{"formula": "Mn₂RuSn(110) surface", "sg": "#216", "case": "film 6.4 angstroms in thickness", "xc": "r2SCAN meta-GGA", "WF [eV]": 4.36}
{"formula": "RbTlS", "sg": "P3m1", "case": "(11-20) surface, 10.7 Å film", "xc": "HISS", "computed Eg (direct) [eV]": 2.456}
{"formula": "MgYCu", "sg": "#57", "case": "point defect Al_Mg, 1 of 8 replaced", "xc": "AM05", "electronic DOS in a window of about ±0.4 eV centered on the Fermi energy [states/eV per atom]": 0.706}
{"formula": "ordered Mg₀.₄Cd₀.₆S(112̄0) surface", "sg": "#166", "case": "film 3.8 angstroms in thickness", "xc": "HSE06 hybrid DFT", "E_vac − E_VBM [eV]": 6.14}
{"formula": "Fe₆PdNi₅(010) surface", "sg": "#65", "case": "film 5.3 angstroms in thickness", "xc": "HSE12s", "remark": "doubtful: the cells may be in different spin or electronic states, so their differences needn't come from the stated change", "electronic DOS in a window of about ±0.2 eV centered on the Fermi energy [states/eV per atom]": 0.180, "spin polarisation of the electronic states near the Fermi level [%]": 39.02, "largest local spin magnetic moment μ_spin [μB]": 3.491}
{"formula": "LaZnGa₃", "sg": "#11", "xc": "PET-OMat-S (machine-learned potential)", "V/N [Å3/atom]": 20.4}
{"formula": "Cu₃In", "sg": "#139", "case": "point defect Au_Cu (site 2 of 2), 1 of 24 replaced", "xc": "r2SCAN meta-GGA", "lattice parameter along the a axis [Å]": 3.850, "c-axis lattice parameter [Å]": 7.574, "average bond length at the dopant site (12 nearest neighbors) [Å]": 2.765, "relative change in volume per atom [%]": 1.557}
{"formula": "Cs₂AgCl₇", "sg": "#139", "xc": "HISS", "computed Eg (direct) [eV]": 2.415}
{"formula": "Sc2PbHfO6", "sg": "R3", "xc": "M05", "computed widest band gap in the vicinity of the Fermi level [eV]": 4.955, "computed gap between the highest occupied and lowest unoccupied levels [eV]": 4.955}
{"formula": "CoNi₂", "case": "(001)-oriented film, slab thickness ca. 12 Å, Miller indices {111} in the underlying cubic lattice, Pt substitution at the outermost Ni positions", "xc": "HSE06 hybrid DFT", "electronic DOS in a window of about ±0.2 eV centered on the Fermi energy [states/eV per atom]": 0.253, "spin polarisation of the electronic states near the Fermi level [%]": -22.20, "largest local spin magnetic moment μ_spin [μB]": 2.119}
{"formula": "BeHgS₂(010) surface", "sg": "#31", "case": "film 22.9 angstroms in thickness", "xc": "HISS", "computed Eg (direct) [eV]": 2.432}
{"formula": "NbV₃O₁₀", "sg": "#6", "xc": "MACE-MPA-0+D3(BJ) (machine-learned potential)", "Hill-averaged shear modulus GH [GPa]": 36.94, "E_Hill [GPa]": 96.04, "Poisson's ratio (Hill)": 0.300}
{"formula": "FrNiBr3", "sg": "P63/mmc", "case": "neutral Fr vacancy, 30-atom cell, from the pure elements", "xc": "HSE06 hybrid DFT", "remark": "doubtful: it includes the strain energy of another functional's geometry", "E_form [eV]": 5.14}
{"formula": "Ba₈AgAs₅", "sg": "#82", "case": "point defect Ge_As (site 1 of 2), dopant: Ge, 20%", "xc": "MS1", "remark": "doubtful: differences from other cells or methods may come from unequal k-meshes, smearings or other settings", "largest local spin magnetic moment μ_spin [μB]": 0.270}
{"formula": "La₂Cu₆P₃", "sg": "#157", "case": "neutral point defect Laᵢ, 33-atom supercell, elemental reference states", "xc": "BEEF-vdW", "remark": "doubtful: it includes the strain energy of another functional's geometry", "E_form [eV]": 4.31}
{"formula": "Ti₂CrRh", "sg": "#123", "case": "neutral point defect V_Ti, 32 atoms per supercell", "xc": "r2SCAN meta-GGA", "electronic DOS in a window of about ±0.4 eV centered on the Fermi energy [states/eV per atom]": 0.598, "spin polarisation of the electronic states near the Fermi level [%]": -57.16, "net μ_spin per cell [μB]": 10.33, "largest local spin magnetic moment μ_spin [μB]": 2.271}
{"formula": "ordered Cd₀.₅Zn₀.₅O(100) surface", "sg": "#33", "case": "film 8.8 angstroms in thickness", "xc": "HSE06 hybrid DFT", "electron affinity χ [eV]": 4.38}
{"formula": "CoAgCu₄(110) surface", "sg": "#99", "case": "film 7.3 angstroms in thickness", "xc": "HSE06 hybrid DFT", "remark": "doubtful: it includes the strain energy of another functional's geometry", "surface energy γ [J m⁻²]": 1.14}
{"formula": "RbSnBi", "sg": "#186", "case": "point defect Al_Sn, 1 of 8 replaced", "xc": "r2SCAN+rVV10", "remark": "doubtful: the moment doesn't fit the electron count, so bands are partly filled on this k-mesh", "computed gap between the highest occupied and lowest unoccupied levels [eV]": 0.000}
{"formula": "Sr₂PdO₃(010) surface", "sg": "#71", "case": "film 8.0 angstroms in thickness", "xc": "DFT (PBEsol)", "remark": "doubtful: the gap is so narrow that the bands may be crossed or inverted", "computed Eg (direct) [eV]": 0.041}
{"formula": "K₃CuC₄N₄", "sg": "#161", "xc": "RS-DDH", "computed widest band gap in the vicinity of the Fermi level [eV]": 7.711, "computed gap between the highest occupied and lowest unoccupied levels [eV]": 7.711}
{"formula": "RhCo₂Al₄(101̄1) surface", "sg": "#166", "case": "film 10.4 angstroms in thickness", "xc": "DFT (PBEsol)", "net magnetic moment μ [μ_B/atom]": 0.09}
{"formula": "Ba2Pt4InSn", "sg": "P-3m1", "case": "(10-10) surface, 4.0 Å film", "xc": "r2SCAN meta-GGA", "WF [eV]": 2.47}
{"formula": "ScGa2AlN4", "sg": "Cmmm", "case": "Fe substituting for Ga, 1 in 8", "xc": "r2SCAN+rVV10", "substitutional energy [eV]": 0.70}